DFT results

Calculations on CsScBiH (P3m1) with r2SCAN+D3(BJ)-ATM yield an εs of 9.3.
With PET-OMat-S (machine-learned potential), we obtain for NbTi5C6 (#164) (remark: without LO-TO splitting) a highest Γ-point phonon frequency of 699 cm⁻¹.